{"compound": "LaPtIn4Ga2", "space_group": "P4/mmm", "system": "(001) biaxial strain, ε = -3%", "method": "PET-OMat-S (machine-learned potential)", "volume [Å³ per atom]": 23.1}
{"compound": "Sc2Cu2Ga", "space_group": "P4/mbm", "system": "+1.2% uniaxial strain along [110]", "method": "GGA-PBEsol", "volume [Å³ per atom]": 16.5}